First-principles data

| compound | system | functional | largest wavenumber from the one-atom partial Hessian (rest of the lattice frozen) [1/cm] | single-atom vibrational frequency along the axis of intermediate stiffness with all other atoms frozen [1/cm] | ν̃_E (softest axis, all other atoms fixed) [1/cm] |
|---|---|---|---|---|---|
| diamond (C) | Sn-O pair (Sn_C–O_C), charge +1, Cs symmetry, atom: the defect's O, with 2 C and 1 Sn as neighbours | r²SCAN | 911 | 720 | 583 |